Simulation summary

crystal & space group & case & functional & remark & ⁶⁹Ga isotropic hyperfine coupling [MHz] & b(⁶⁹Ga) (axial hf term, A∥ = a + 2b) [MHz] \\
\hline
wurtzite GaN & P63mc & interstitial Rh, charge 0, spin 1/2, about C1 symmetry, nucleus: Ga with 4 N at 1.89 to 2.12 Å and 1 Rh at 2.30 Å, 2.3 Å from the atom with the most spin & r2SCAN on HSE06 geometries & the isotropic part lacks core polarization; in a test radical the isotropic part was over 25% off the all-electron value & -61.5 & 4.53 \\
β-Ga$_{2}$O$_{3}$ & - & complex formed by Cl replacing O and Li replacing Ga, charge +1, spin 1, on the Ga site with 4 O at a mean 1.84 Å and the O site with 3 Ga at a mean 1.91 Å, about Cs symmetry, nucleus: Ga with 4 O at 1.81 to 1.86 Å, 3.26 Å from the atom with the most spin & DD-PBE0 on HSE06 geometries & the isotropic part lacks core polarization & -21.6 & 0.42 \\
GaAs & - & Au replacing Ga, charge 0, spin 1, about C3v symmetry, nucleus: Ga with 4 As at 2.43 to 2.45 Å, 4.12 Å from the atom with the most spin, mean of 3 alike & HSE06 & the ground state is unsure; sensitive to the k-mesh; rough, as it's sensitive to the k-mesh; the isotropic part lacks core polarization & -18.4 & -0.33 \\